Calculated properties

Calculations on Zn3CoO4 (Pmn21) with r²SCAN+U yield a mass-specific isochoric heat capacity at 298 K of 0.499 kJ/(kg K). With r2SCAN, we obtain for Ge1 Mg1 O4 Zn1 (P4₁22, tetragonal) a mass-specific isochoric heat capacity at 298 K of 0.569 kJ/(kg K). Calculations on Cu2 Ga2 Se1 Te3 (C2, monoclinic) with r²SCAN+rVV10 yield a mass-specific isochoric heat capacity at 298 K of 0.262 kJ/(kg K). With r2SCAN, we obtain for Au1 Cu1 F6 (R3̄, rhombohedral) a mass-specific isochoric heat capacity at 298 K of 0.458 kJ/(kg K). Calculations on MgGa2O4 (P4122) with r2SCAN yield a mass-specific isochoric heat capacity at 298 K of 0.557 kJ/(kg K). Calculations on Al3 As4 Ga1 (P4̄3m, cubic) with r2SCAN yield a mass-specific isochoric heat capacity at 298 K of 0.395 kJ/(kg K). With r2SCAN, we obtain for chalcopyrite zinc germanium nitride a mass-specific isochoric heat capacity at 298 K of 0.424 kJ/(kg K). Calculations on Cd1 O2 Zn1 (Pmn2₁, orthorhombic) with r2SCAN yield a mass-specific isochoric heat capacity at 298 K of 0.394 kJ/(kg K). With r2SCAN, we obtain for Ge1 I6 K2 O18 (R3̄, rhombohedral) a mass-specific isochoric heat capacity at 298 K of 0.436 kJ/(kg K). With r²SCAN+rVV10, we obtain for C₂H₁₂ClNNa₂O₈P₂ (P2₁/m, monoclinic) a mass-specific isochoric heat capacity at 298 K of 1.07 kJ/(kg K). Calculations on Ca1 Lu2 O4 (Pnma, orthorhombic) with r2SCAN yield a mass-specific isochoric heat capacity at 298 K of 0.317 kJ/(kg K). Calculations on Sr4SnSe5 (I4) with r²SCAN+rVV10 yield a mass-specific isochoric heat capacity at 298 K of 0.281 kJ/(kg K). With r²SCAN+rVV10, we obtain for Ba3 Br1 Ga1 S4 (Pnma, orthorhombic) a mass-specific isochoric heat capacity at 298 K of 0.306 kJ/(kg K). With r2SCAN, we obtain for Cu1 In1 La2 S5 (Cmc2₁, orthorhombic) a mass-specific isochoric heat capacity at 298 K of 0.340 kJ/(kg K). Calculations on yttrium fluoride (P3̄c1, trigonal) with r2SCAN yield a mass-specific isochoric heat capacity at 298 K of 0.582 kJ/(kg K). Calculations on cubic perovskite cesium magnesium fluoride with r2SCAN yield a mass-specific isochoric heat capacity at 298 K of 0.522 kJ/(kg K). Calculations on K3 Nb1 S4 (Pnma, orthorhombic) with r²SCAN+rVV10 yield a mass-specific isochoric heat capacity at 298 K of 0.544 kJ/(kg K). Calculations on Bi1 O5 P1 V1 (P1̄, triclinic) with r²SCAN+U yield a mass-specific isochoric heat capacity at 298 K of 0.379 kJ/(kg K). With r2SCAN, we obtain for Ca3 In1 P3 (Pnma, orthorhombic) a mass-specific isochoric heat capacity at 298 K of 0.493 kJ/(kg K). Calculations on NiWO4 (P2/c) with r²SCAN+U yield a mass-specific isochoric heat capacity at 298 K of 0.357 kJ/(kg K). With r²SCAN+U, we obtain for nickel pyrovanadate (C2/m, monoclinic) a mass-specific isochoric heat capacity at 298 K of 0.619 kJ/(kg K). With r²SCAN+U, we obtain for In1 Mn2 O6 Sc1 (R3, rhombohedral) a mass-specific isochoric heat capacity at 298 K of 0.530 kJ/(kg K). With r²SCAN+rVV10, we obtain for Al2Se2S (C2/m) a mass-specific isochoric heat capacity at 298 K of 0.455 kJ/(kg K). Calculations on Na5GeP3 (P21/c) with r2SCAN yield a mass-specific isochoric heat capacity at 298 K of 0.746 kJ/(kg K).